r²SCAN gives substitutional Zn on the B site in c-BN (defect charge +1, spin magnetic moment 2 μ_B) (remark: rough, as its spin state depends on the k-points) a distance from Zn to N (the nearest N) of 1.79 Å and a distance from Zn to N (the 2nd to 4th nearest N) of 1.83 Å.